DFT results

Y4Se3S (space group Pm-3m), Ti substituting for Y (next to 6 Se), 1 in 16
functional: PBEsol
remark: doubtful: the average over energy may be far from the value at the Fermi level itself, and can even change the other way
density of states within about 0.4 eV of the Fermi level: 0.537 states/eV per atom

Ti4MnIr (space group P4/mmm)
functional: r2SCAN
theoretical band gap: 0.0 eV

Ta3Mo3C4N2 (space group P2)
functional: PET-OMAD-S (machine-learned potential)
volume: 11 Å³ per atom

MgGeF4 (space group P1)
functional: rVV10
hole mass (harmonic mean over directions): 3.017 m_e
shear modulus (Hill average): 12.18 GPa
Young's modulus (Hill average): 32.01 GPa
Poisson's ratio (Hill average): 0.315

Sr5CaO6 (space group C2/m), substitutional P impurity at the O site (site 2 of 2), 1 in every 24 substituted
functional: PBEsol
remark: doubtful: two programs disagree under PBEsol
largest spin moment on one atom: 0.520 μB

Mg3La3PdAu2 (space group P-62m), (10-10) facet, 20.1 Å thick film
functional: r2SCAN+SOC
remark: doubtful: it includes the strain energy of another functional's geometry
surface energy: 1.1 J/m²

ordered Cd0.6Hg0.4Se (space group Cm), neutral Se-site vacancy (site 3 of 3), pure-element reservoirs, 30-atom supercell
functional: r2SCAN
formation energy: 2.1 eV

HfZrS3Se (space group C2/m), sheet, 2 layers
functional: HSEsol
electron affinity: 5.1 eV

Mn2GaGe (space group I4mm)
functional: MACE-MPA-0 (machine-learned potential)
remark: without LO-TO splitting
highest zone-center phonon: 258 cm⁻¹

Cd2Hg5Te7 (space group I-4m2), neutral Cd-site vacancy, calculated in a cell of 28 atoms
functional: r2SCAN
remark: doubtful
net spin moment of the cell: 0.005 μB

Nb5Se4 (space group I4/m), Pb substituting for Nb (7-fold site), 1 in 15
functional: PET-OMat-S (machine-learned potential)
substitution energy: 2.8 eV

Hf3Zr2Mn (space group Cmmm), (100) surface, 4.9 Å film
functional: r2SCAN
surface energy: 1.7 J/m²

Ba2MgAu4Ge3 (space group C222), substitutional In impurity at the Ge site (5-fold site), 1 in every 9 substituted
functional: PET-OMat-S (machine-learned potential)
substitution energy: -0.1 eV

ordered Cd0.25Zn0.75S0.25Te0.75 (space group Pm), substitutional Br impurity at the Te site (site 3 of 6), 1 in every 12 substituted
functional: LDA
substitution energy: 0.2 eV

La4Pt3Au (space group Pmm2), neutral La-site vacancy (next to 4 Au and 3 Pt), calculated in a cell of 32 atoms
functional: HSEsol
density of states within about 0.4 eV of the Fermi level: 0.638 states/eV per atom

HgGa2Se2Te2 (space group C2), neutral Ar at an interstitial site, pure-element reservoirs, 35-atom supercell
functional: r2SCAN+SOC
remark: doubtful: it includes the strain energy of another functional's geometry
formation energy: 2.1 eV

CoAg2Cu (space group Pmm2), Fe substituting for Cu, 1 in 8
functional: SOGGA
density of states within about 0.4 eV of the Fermi level: 0.899 states/eV per atom
spin polarisation near the Fermi level: -65.35 %
net spin moment of the cell: 16.38 μB
largest spin moment on one atom: 2.959 μB

Cu2P (space group Fm-3m), (111) surface, 12.5 Å film
functional: BLYP
remark: doubtful: it includes the strain energy of another functional's geometry
surface energy: 0.4 J/m²

TiS2 (space group P6_3mc), 2D form, number of layers: 5
functional: r2SCAN+D3(BJ)
cleavage energy: 0.4 J/m²

LiAgBi2Se4 (space group P2/m), neutral Ag-on-Li antisite, 32-atom cell, from the pure elements
functional: MACE-MPA-0+D3(BJ) (machine-learned potential)
formation energy: 1.8 eV

CrP2 (space group C2/m), (100) facet, 7.1 Å thick film
functional: r2SCAN
density of states within about 0.2 eV of the Fermi level: 0.481 states/eV per atom

Sc4NS (space group C2/m), (010) surface, 8.4 Å film
functional: HSE06
theoretical band gap: 0.0 eV

CuH3NCl (space group I2_13), neutral Cl-site vacancy, calculated in a cell of 48 atoms
functional: r2SCAN+D3(BJ)-ATM
net spin moment of the cell: 1 μB
largest spin moment on one atom: 0.129 μB

Sn2PtS6 (space group C2/m), 2D form, 1L
functional: r2SCAN+D3(BJ)
cleavage energy: 0.3 J/m²